Simulation summary

With r2SCAN meta-GGA, we obtain for ZnS(001) contacted by Yb3Si5 a specific interface energy γ_i of -0.57 J/m².
Calculations on Zr on CdSe(0001) with r2SCAN meta-GGA yield a specific interface energy γ_i of -0.93 J/m².
Calculations on AuCu on GaN(0001) with r2SCAN meta-GGA yield a specific interface energy γ_i of 1.36 J/m².
Calculations on Pd2Si on CdS(10-10) with r2SCAN meta-GGA yield a specific interface energy γ_i of 1.14 J/m².